Simulation summary

| formula | symmetry | case | method | remark | result |
|---|---|---|---|---|---|
| Si3Ge (P-4m2) with P on 12.5% of the Ge sites (1.5×10²¹ cm⁻³) | - | ordered alloy, periodic array of neutral dopants, at the undoped r2SCAN lattice, no spin-orbit coupling | HSE06 on r2SCAN geometries | this method missed its lab check | rigid-band conductivity effective mass of the pure host at the same free-electron density 0.446 m₀; unscreened ħω_p (undoped host, rigid bands, same electron concentration) 2.16 eV |
| amorphous oxide with a metal composition of In:Ga:Zn = 2:1:1 | - | Ga atom (with a share of the trapped electrons; neighbours O at 1.82, 1.94 and 2.02 Å; nearest metal Zn at 2.34 Å; 2.41 Å from the defect) at interstitial H (charge -1; as a hydroxyl; nearest metals Ga at 2.4 Å, In at 2.7 Å, In at 2.7 Å, In at 2.8 Å and In at 2.8 Å) | r²SCAN | a learned potential made the glass; metals trap two of the electrons, and in HSE06 such forms are almost never as stable as charge +1 | s-electron gain inside the atomic sphere vs. the same atom with no defect 0.13 |
| gas-phase oxygen atom transfer (OAT) reaction of WOCl<sub>4</sub> with CO forming WCl<sub>4</sub> and CO<sub>2</sub> | - | - | transition-state theory with Eckart tunneling on CCSD(T)//ωB97X-D3(BJ) | the same calculation in ωB97M-V missed its lab check on rates; part of the path wasn't followed, so the barrier may be higher; needs a change of spin, so may be far slower; a far lower saddle may exist; strong spin-orbit coupling is left out; its basis overbinds saddles with such heavy atoms, so the barrier is probably too low | log10(k<sub>∞</sub>/cm³ molecule⁻¹ s⁻¹) at 100 °C on the singlet surface -38.1; log10(k<sub>∞</sub>/cm³ molecule⁻¹ s⁻¹) at 200 °C on the singlet surface -32.9; log10(k<sub>∞</sub>/cm³ molecule⁻¹ s⁻¹) at 300 °C on the singlet surface -29.5; log10(k<sub>∞</sub>/cm³ molecule⁻¹ s⁻¹) at 400 °C on the singlet surface -27.1 |
| monoclinic HfO2 | P21/c | fourfold O site | HSE06 | - | nearest-neighbor O–Hf distance 2.13 Å; bond-stretching force constant k between O and its nearest Hf neighbor 3.8 eV/Å²; d(O–Hf) for the 2nd closest Hf atom 2.15 Å; O–Hf stretching force constant for the 2nd nearest Hf atom 3.6 eV/Å²; d(O–Hf) for the 3rd nearest Hf atom 2.22 Å; spring constant for stretching between oxygen and the 3rd closest hafnium atom -0.2 eV/Å² |
| amorphous In-Ga-Zn oxide (In:Ga:Zn = 4:1:1) | - | O atom (bonded to 3 In and 1 Ga; 3.51 Å from the defect) at an O vacancy (charge +2; the missing O was bonded to 3 In and 1 Zn; nearest metals In at 2.3 Å, In at 2.4 Å, In at 2.4 Å, Zn at 2.7 Å and Ga at 3.6 Å) | HSE06 on r2SCAN geometries | such values missed their lab check; a learned potential made the glass; includes a lasting rearrangement of the glass; the sign means little, as η is near 1 | ¹⁷O quadrupolar coupling constant C_Q -2.16 MHz |
| TaN | P-6m2 | silver dopant on a nitrogen site | optB86b-vdW on r2SCAN geometries | not checked against measurements; may not be converged with the cell's size | heat of solution of silver (references: bulk Ag, N<sub>2</sub>) 12.33 eV |
| Si | - | aluminum-aluminum pair (Al<sub>Si</sub>–Al<sub>Si</sub>), charge -1, spin 1/2, about D3d symmetry, nucleus: Si with 4 Si at 2.35 to 2.36 Å, 5.86 Å from the atom with the most spin, mean of 6 alike | HSE06 | - | N↑ − N↓ in the atom's Voronoi cell 0.011 electrons; integrated s spin density inside the atomic PAW sphere 0.001 electrons; N<sub>p</sub>↑ − N<sub>p</sub>↓ in the atom's PAW sphere 0.004 electrons |
| diamond (C) | - | boron-hydrogen pair (B<sub>C</sub>–H<sub>i</sub>), charge 0, C1 but nearly Cs symmetry, local vibrational mode: the 3rd highest of 3 | HSE06 at r2SCAN's lattice | - | wave number within the harmonic approximation 1410 cm⁻¹ |
| tetragonal P4mm PbTiO<sub>3</sub>(001) ferroelectric capacitor with Pt(001) electrodes under short-circuit boundary conditions | - | 9 cation planes thick, ending in TiO2, fcc Pt strained to fit the film, abrupt single-domain model | HSE06 band edges on the r2SCAN+rVV10 line-up | this method missed its lab check; the film is so thin that its interfaces distort its middle; a band edge is near the Fermi level in r2SCAN+rVV10, so carriers may spill into the film | electron Schottky barrier height with polarization pointing away from the interface 1.21 eV; electron SBH at the interface on the head side of the polarization vector 0.59 eV; Φ<sub>p</sub> (P pointing away from the interface) 1.69 eV; hole injection barrier at the electrode to which the polarization points 2.31 eV |
| reaction Ru(C6H6)(tmm)(g) + 4 (CH3)2NNH2(g) → Ru(s) + C6H6(g) + 4 CH3NCH2(g) + 4 HCN(g) + 7 H2(g) | - | tmm: trimethylenemethane | ωB97M-V with measured sublimation enthalpies | this method missed its lab check | ΔH(298 K) of reaction 3.48 eV |
| clean W(110) surface | - | reaction HfCp(NMe2)3 → C11H22HfN3* + H* (by C-H scission; HfCp(NMe2)3 = (cyclopentadienyl)tris(dimethylamido)hafnium) at a full inhibitor layer of isopropanol (bound by iPrOH → C3H7O* + ½ H2; 4.0 per nm²), less one molecule per cell,, lateral cell area: 1.48 nm² | optB88-vdW//r2SCAN+rVV10 | not checked against measurements; an unconfirmed saddle | transition-state level, with the zero of energy at the separated reactants 0.25 eV; activation barrier relative to the adsorbed state 1.18 eV; transition-state energy difference between the inhibited and uninhibited surfaces (inhibited − uninhibited, each at its best site) 2.77 eV |
| bare TiN(100) versus amorphous SiO2 with 4.1 OH per nm² | - | initial uptake of tetrakis(dimethylamido)molybdenum after the inhibitor aniline (100 Pa; a full layer wherever it stays), precursor at 10 Pa | transition-state theory on optB88-vdW//r2SCAN+rVV10 (no better than guessing on published processes) | r2SCAN+rVV10 missed its lab check on sticking probabilities; first steps on ideal surfaces, not a film's selectivity; one patch of a glass that a learned potential made; the slab has a lower form; this approach missed its lab check on selectivity; uptake on SiO2 may be too high; uptake on TiN(100) is rough | decades of uptake selectivity, TiN(100) over SiO<sub>2</sub>, at 150 °C -52.1; decades of uptake selectivity, TiN(100) over SiO<sub>2</sub>, at 250 °C -44.2; decades of uptake selectivity, TiN(100) over SiO<sub>2</sub>, at 350 °C -38.8 |
| model SiOCH: methylated a-SiO<sub>2</sub>, 2.8 Si-CH<sub>3</sub> nm⁻², 1.4 OH nm⁻² | - | reaction Ru(PhEt)(Et-chd) → Ru(PhEt)* + Et-chd (Ru(PhEt)(Et-chd) = (1-ethyl-1,4-cyclohexadiene)(ethylbenzene)ruthenium), lateral cell area: 1.45 nm² | optB88-vdW//r2SCAN+rVV10 | r2SCAN+rVV10 missed its lab check on barriers; a lower path may exist; from a constrained structure, not a true saddle; one patch of a glass that a learned potential made; the slab may have a lower form | activation barrier relative to the adsorbed state 1.81 eV; transition-state level, with the zero of energy at the separated reactants 0.67 eV |
| GaCl<sub>3</sub> on p(2×2)-O/Ir(111), 0.25 ML O in fcc hollows | - | associative (non-dissociative) adsorption at 0.98 nm⁻² | rev-vdW-DF2 | not checked against measurements; counts from the monomer, though the vapour can be largely dimers; at best metastable, as a reacted form is lower in r2SCAN+rVV10 | binding energy to the surface (negative if bound) -1.55 eV |
| adsorbed Al(CH<sub>3</sub>)<sub>3</sub> on Mo(110) | - | - | detailed balance with unit sticking on rev-vdW-DF2 | this method missed its lab check on binding energies; some starts fell apart, so it may be short-lived | desorption rate constant at 200 °C, log10(k/s⁻¹) -0.5; desorption rate constant at 300 °C, log10(k/s⁻¹) 2.9; desorption rate constant at 400 °C, log10(k/s⁻¹) 5.3 |
| WC | P-6m2 | freestanding (11-20) thin film (t = 1.17 nm), thickness of 8 atomic planes | PBEsol on rescaled r2SCAN geometries | functionals differ widely on its moments | highest atom-resolved magnetic moment 0.00 μB |
| one H2O molecule on free-standing monolayer 1H-WSe2 with two Se vacancies, one in each face and as close as they can be | - | dissociated and chemisorbed | HSE06-D3(BJ) on r2SCAN+rVV10 geometries | one such state, which may not be the lowest | calculated E<sub>g</sub> at Γ (79-atom periodic sheet) 1.59 eV |
| aqueous Al(OH)<sub>2</sub>(H<sub>2</sub>O)-NHAl(OH)<sub>2</sub>(H<sub>2</sub>O) + OH⁻ reaction (Al–N cleavage, AlN cluster model) | - | 3 additional explicit water molecules, 1 M etchant, hydrolysis | ωB97M-V/SMD//B3LYP-D4 | this method missed its lab check; the change with temperature is unreliable; the metal has fewer neighbors than in many solids, so may react far more easily than its film; the metal may hold too few waters; ωB97M-V's barriers on metals are below measured ones; forms with a further bridge, which can be much lower, were left out | ΔG‡(80 °C, largest rise from reactants or any earlier minimum) 50.2 kJ mol⁻¹; base-10 logarithm of the per-bond Eyring rate in s⁻¹ at 80 °C and an etchant concentration of 1 mol L⁻¹ 5.4 |
| gas-phase dissociative ionization e⁻ + MgMe(NH2) → Mg(NH2)⁺ + CH3 + 2 e⁻ | - | - | ωB97M-V//ωB97X-D3(BJ) | not checked against measurements | 0 K thermochemical threshold energy 9.85 eV |
| amorphous phase of InGaZnO<sub>4</sub> (270 K/ps quench) | - | Ga atom (bonded to 4 O; 2.75 Å from the defect) at interstitial H (charge -1; as H on metal; nearest metals Zn at 1.7 Å, In at 1.9 Å, Zn at 2.6 Å, Ga at 2.8 Å and Ga at 3.0 Å) | r²SCAN | not checked against measurements; a learned potential made the glass; usually not the lowest form at this charge; without the cell's charged background, about 0.2 eV higher per unit of positive charge; with the core hole its sign may differ | Ga 1s XPS binding energy shift (initial-state approximation) referenced to the mean of all Ga sites in the defect-free film -0.14 eV; Ga 1s binding energy shift in the initial-state approximation, relative to the same atom without the defect -0.15 eV |
| F atom elimination from NbF<sub>4</sub>(NCO) upon gas-phase electron capture to leave the NbF<sub>3</sub>(NCO)⁻ anion | - | - | B2GP-PLYP-D3(BJ)//ωB97X-D3(BJ) | not checked against measurements; a ground state's spin is unsure | 0 K thermochemical threshold energy 3.51 eV |
| amorphous oxide with a metal composition of In:Ga:Zn = 3:1:2 | - | O atom (bonded to 1 In, 1 Ga and 2 Zn; 3.08 Å from the defect) at interstitial H (charge -1; as H on metal; nearest metals In at 1.7 Å, In at 3.1 Å, In at 3.3 Å, Ga at 3.6 Å and Zn at 3.7 Å) | r²SCAN | such values missed their lab check; a learned potential made the glass; usually not the lowest form at this charge | ¹⁷O quadrupolar coupling constant C_Q 2.24 MHz; quadrupole asymmetry parameter η 0.16 |
| ZnO (P63mc) with Se on 6.25% of the O sites (2.6×10²¹ cm⁻³) | - | periodic array of neutral dopants, at the undoped r2SCAN lattice, no spin-orbit coupling | HSE06 on r2SCAN geometries | not checked against measurements | number of delocalized host-band carriers per dopant atom 0.00; calculated undoped host band gap 2.514 eV; calculated energy gap between the highest occupied and lowest unoccupied bands of the doped cell on the k-point mesh 1.705 eV |
| adlayer of Cp on Ni-terminated δ-Ni2Si(100) (axes b < a < c) | - | simulation cell of 1.57 nm² in the surface plane | rev-vdW-DF2 | - | surface work function at 4.5 adsorbates/nm² 4.52 eV; mean atoms-in-molecules (Bader) net charge per adsorbate at 4.5 per square nanometre -0.33 e |
| a-InZnO (In:Zn = 1:3) | - | O atom (bonded to 1 In and 3 Zn; 2.76 Å from the defect) at interstitial H (charge -1; as H on metal; nearest metals Zn at 1.6 Å, Zn at 1.8 Å, In at 2.2 Å, Zn at 2.6 Å and Zn at 3.4 Å) | LAK on r2SCAN geometries | such values missed their lab check; a learned potential made the glass; usually not the lowest form at this charge; includes a lasting rearrangement of the glass | ¹⁷O quadrupolar coupling constant C_Q 1.32 MHz |
| clean (010)-oriented NiSi surface (Pnma convention, b shorter than a and c) | - | Cl atom (bonded to Si of the surface; Cl-surface Si 2.18 Å) of reacted GeCl4 (split into Cl3Ge (on Ni and Si) and Cl (on Si)), θ = 0.89 nm⁻² | r2SCAN ΔSCF on r2SCAN+rVV10 geometries | its lab check passed, but had no case like this; the thin slab distorts; the surface is metastable, as it has a lower form; other products may be lower | Cl 2p3/2 core-level binding energy relative to E<sub>F</sub> (calibrated against one experimental peak) 199.06 eV |
| interstitial N at the L1_2 Al<sub>3</sub>Sc Σ5 (310)[001] symmetric tilt grain boundary | - | areal solute density 1.89 atoms/nm² | r2SCAN + Landauer transport | this method missed its lab check on pure metals' clean boundaries; may not be converged | solute-induced increase in specific grain boundary resistance 0.47 fΩ m²; AR 2.26 fΩ m²; ⟨R⟩, average electron reflection probability 56.6 %; Landauer conductance per unit cross-sectional area 0.2507 ×10¹⁵ S/m² |
| CuAl<sub>2</sub> | I4/mcm | unsupported nanowire of diameter 1.48 nm with its axis along [110], made, modeled as a periodic Al<sub>68</sub>Cu<sub>34</sub> cell of 102 atoms | RPBE on rescaled r2SCAN geometries | not checked against measurements | energy per atom relative to the bulk crystal at 0 K 0.285 eV per atom; excess energy per unit nominal surface area at 0 K 1.13 J m-2 |
| gaseous SeMe(SiH3) | - | name: methyl(silyl)selenium | ωB97X-D3(BJ) | - | charge on the Se atom from Hirshfeld population analysis (HPA) -0.08 e; sum of Hirshfeld atomic charges over the CH3 ligand 0.03 e; Hirshfeld charge on SiH3 0.05 e |
| GaN(0001) with co-adsorbed H on surrounding sites | - | reaction C2H5* → H* + C2H4(g) (β-hydride elimination; the group's β H atom goes to a surface Ga atom that is two bonds from its site) at two neighbouring top atoms (Ga-C2H5 and Ga-H), 75% H coverage of the top-layer atoms, lateral cell area 1.05 nm² | transition-state theory on rev-vdW-DF2//r2SCAN+rVV10 | not checked against measurements; the products lie above the transition state | lg(k/s⁻¹) at 700 °C 8.4; lg(k/s⁻¹) at 900 °C 9.2; lg(k/s⁻¹) at 1100 °C 9.7 |
| wurtzite-type GaN with calcium substituted on 25% and zirconium on 25% of the cation sites | - | zero stress, single Ga<sub>24</sub>Ca<sub>12</sub>Zr<sub>12</sub>N<sub>48</sub> SQS, monodomain state | r2SCAN+rVV10 | not checked against measurements | piezoelectric tensor component e<sub>33</sub> 2.29 C m⁻²; piezoelectric tensor component e<sub>31</sub> -0.52 C m⁻²; piezoelectric tensor component e<sub>15</sub> -0.26 C m⁻²; effective thin-film piezoelectric coefficient e<sub>31</sub>,f -2.24 C m⁻² |
| the gas-phase dissociative electron attachment e⁻ + ZrFCl3 → ZrCl3 + F⁻ | - | - | B2GP-PLYP-D3(BJ)//ωB97X-D3(BJ) | not checked against measurements | 0 K thermochemical threshold energy 3.14 eV |